Calculated properties

At the learned potential, on a structure that it relaxed and DFT didn't level, a (001)-oriented tetragonal Zn3Au2Cu9Pd2Sb2 surface in P4mm (slab: large) shows a ΔE_S* (MLFF energy and relaxation, not DFT-relaxed) of -0.02 eV.